We ran r2SCAN + SOC on Mn3NiPt12 (P4/mmm) and found that its magneto-crystalline anisotropy energy density K_MCA is -2.31 MJ/m³ and its magnetocrystalline anisotropy (MCA) is -0.85 meV per magnetic atom. When MgMnRu2 (P4/mmm) is calculated with r2SCAN + SOC, the magneto-crystalline anisotropy energy density K_MCA is 1.48 MJ/m³. When YZr2Fe9 (R-3m, rhombohedral) is calculated with r2SCAN + SOC, the magneto-crystalline anisotropy energy density K_MCA is -0.73 MJ/m³ and the magnetocrystalline anisotropy (MCA) is -0.089 meV per magnetic atom. We ran r2SCAN + SOC on MnSe2Br (C2/m, monoclinic) and found that its magneto-crystalline anisotropy energy density K_MCA is 0.26 MJ/m³, its magnetocrystalline anisotropy (MCA) is 0.15 meV per magnetic atom, its anisotropy field is 1.8 T, its κ (magnetic hardness) is 1.53 and its upper limit of the energy product is 28 kJ/m³. We ran r2SCAN + SOC on TiNi4P2 (P42/mnm, tetragonal) and found that its magneto-crystalline anisotropy energy density K_MCA is -0.069 MJ/m³ and its magnetocrystalline anisotropy (MCA) is -0.035 meV per magnetic atom. We ran r2SCAN + SOC on BaGd2PdO5 (P4/mbm, tetragonal) and found that its magneto-crystalline anisotropy energy density K_MCA is 0.067 MJ/m³ and its magnetocrystalline anisotropy (MCA) is 0.027 meV per magnetic atom. When Co3GaAl2 (P4/mmm) is calculated with r2SCAN + SOC, the magneto-crystalline anisotropy energy density K_MCA is 0.14 MJ/m³ and the magnetocrystalline anisotropy (MCA) is 0.020 meV per magnetic atom. We ran r2SCAN + SOC on CrBON (Pmc21, orthorhombic) and found that its magneto-crystalline anisotropy energy density K_MCA is 0.36 MJ/m³ and its magnetocrystalline anisotropy (MCA) is 0.075 meV per magnetic atom. We ran r2SCAN + SOC on V2Pt (Fmmm) and found that its magneto-crystalline anisotropy energy density K_MCA is 0.33 MJ/m³ and its magnetocrystalline anisotropy (MCA) is 0.043 meV per magnetic atom. We ran r2SCAN + SOC on Mn2AuN (P21/m, monoclinic) and found that its magneto-crystalline anisotropy energy density K_MCA is 2.03 MJ/m³ and its magnetocrystalline anisotropy (MCA) is 0.33 meV per magnetic atom. We ran r2SCAN + SOC on V2Ni3Rh3 (Pmmm, orthorhombic) and found that its magneto-crystalline anisotropy energy density K_MCA is 0.070 MJ/m³ and its magnetocrystalline anisotropy (MCA) is 0.0086 meV per magnetic atom. When Ag3MnO4 (C2/c, monoclinic) is calculated with r2SCAN + SOC, the magneto-crystalline anisotropy energy density K_MCA is 0.12 MJ/m³, the magnetocrystalline anisotropy (MCA) is 0.087 meV per magnetic atom, the anisotropy field is 1.5 T, the κ (magnetic hardness) is 1.91 and the upper limit of the energy product is 8 kJ/m³. We ran r2SCAN + SOC on Y4CoGa3 (Pmm2, orthorhombic) and found that its magneto-crystalline anisotropy energy density K_MCA is 0.19 MJ/m³ and its magnetocrystalline anisotropy (MCA) is 0.22 meV per magnetic atom. When Mg2Fe3Sn (R-3m) is calculated with r2SCAN + SOC, the magneto-crystalline anisotropy energy density K_MCA is -1.91 MJ/m³ and the magnetocrystalline anisotropy (MCA) is -0.39 meV per magnetic atom. We ran r2SCAN + SOC on MnAg2Zn4 (Cmmm, orthorhombic) and found that its magneto-crystalline anisotropy energy density K_MCA is 0.0086 MJ/m³, its magnetocrystalline anisotropy (MCA) is 0.0057 meV per magnetic atom, its anisotropy field is 0.052 T, its κ (magnetic hardness) is 0.25 and its upper limit of the energy product is 15 kJ/m³. We ran r2SCAN + SOC on europium(II) thiocyanate (Eu(SCN)2) (C2/c, monoclinic) and found that its magneto-crystalline anisotropy energy density K_MCA is 0.071 MJ/m³ and its magnetocrystalline anisotropy (MCA) is 0.057 meV per magnetic atom. When MnNi5Zn4 (P4/mmm, tetragonal) is calculated with r2SCAN + SOC, the magneto-crystalline anisotropy energy density K_MCA is -0.14 MJ/m³ and the magnetocrystalline anisotropy (MCA) is -0.034 meV per magnetic atom. We ran r2SCAN + SOC on ScCrC2 (P63/mmc, hexagonal) and found that its magneto-crystalline anisotropy energy density K_MCA is 0.072 MJ/m³ and its magnetocrystalline anisotropy (MCA) is 0.019 meV per magnetic atom. When V2CoSi (Ama2) is calculated with r2SCAN + SOC, the magneto-crystalline anisotropy energy density K_MCA is 0.10 MJ/m³, the magnetocrystalline anisotropy (MCA) is 0.030 meV per magnetic atom, the anisotropy field is 1.1 T, the κ (magnetic hardness) is 1.54 and the upper limit of the energy product is 11 kJ/m³. When Ta2VMn (P4/mmm) is calculated with r2SCAN + SOC, the magneto-crystalline anisotropy energy density K_MCA is -0.99 MJ/m³ and the magnetocrystalline anisotropy (MCA) is -0.37 meV per magnetic atom. When VFeRh2 (I4/mmm, tetragonal) is calculated with r2SCAN + SOC, the magneto-crystalline anisotropy energy density K_MCA is -0.46 MJ/m³ and the magnetocrystalline anisotropy (MCA) is -0.077 meV per magnetic atom. We ran r2SCAN + SOC on Co2NiPd6 (Fmmm, orthorhombic) and found that its magneto-crystalline anisotropy energy density K_MCA is 1.25 MJ/m³, its magnetocrystalline anisotropy (MCA) is 0.32 meV per magnetic atom, its anisotropy field is 4.7 T, its κ (magnetic hardness) is 1.88 and its upper limit of the energy product is 88 kJ/m³. We ran r2SCAN + SOC on Ni2Pd8Al (C2/m, monoclinic) and found that its magneto-crystalline anisotropy energy density K_MCA is 0.18 MJ/m³, its magnetocrystalline anisotropy (MCA) is 0.089 meV per magnetic atom, its anisotropy field is 1.8 T, its κ (magnetic hardness) is 1.91 and its upper limit of the energy product is 13 kJ/m³. When Co5Ga4Al (P4/mmm, tetragonal) is calculated with r2SCAN + SOC, the magneto-crystalline anisotropy energy density K_MCA is -0.054 MJ/m³ and the magnetocrystalline anisotropy (MCA) is -0.0079 meV per magnetic atom. We ran r2SCAN + SOC on Fe2RhPd5 (Pbam, orthorhombic) and found that its magneto-crystalline anisotropy energy density K_MCA is 0.11 MJ/m³, its magnetocrystalline anisotropy (MCA) is 0.040 meV per magnetic atom, its anisotropy field is 0.28 T, its κ (magnetic hardness) is 0.38 and its upper limit of the energy product is 159 kJ/m³. When Zr3CoN (Cmcm) is calculated with r2SCAN + SOC, the magneto-crystalline anisotropy energy density K_MCA is 0.011 MJ/m³ and the magnetocrystalline anisotropy (MCA) is 0.0055 meV per magnetic atom. When In2CrTe4 (P-3m1, trigonal) is calculated with r2SCAN + SOC, the magneto-crystalline anisotropy energy density K_MCA is 0.29 MJ/m³ and the magnetocrystalline anisotropy (MCA) is 0.41 meV per magnetic atom. When Y2CoNi3 (R-3m, rhombohedral) is calculated with r2SCAN + SOC, the magneto-crystalline anisotropy energy density K_MCA is 0.38 MJ/m³ and the magnetocrystalline anisotropy (MCA) is 0.22 meV per magnetic atom. When CoIr (C2/m, monoclinic) is calculated with r2SCAN + SOC, the magneto-crystalline anisotropy energy density K_MCA is 1.29 MJ/m³ and the magnetocrystalline anisotropy (MCA) is 0.20 meV per magnetic atom. We ran r2SCAN + SOC on Y2Fe6Ge3 (P-62m) and found that its magneto-crystalline anisotropy energy density K_MCA is 0.54 MJ/m³ and its magnetocrystalline anisotropy (MCA) is 0.099 meV per magnetic atom. We ran r2SCAN + SOC on Ta2FePd9 (P4/mmm, tetragonal) and found that its magneto-crystalline anisotropy energy density K_MCA is 0.24 MJ/m³ and its magnetocrystalline anisotropy (MCA) is 0.27 meV per magnetic atom. We ran r2SCAN + SOC on FePd8Au2 (C2/m, monoclinic) and found that its magneto-crystalline anisotropy energy density K_MCA is 0.022 MJ/m³ and its magnetocrystalline anisotropy (MCA) is 0.023 meV per magnetic atom.